Computed values

Compound; Space group; Theory; Bulk modulus [GPa]
GaInLi2O4; #10; GGA-PBEsol; 116
Nb3HfO8; #65; MACE-MPA-0 (machine-learned potential); 225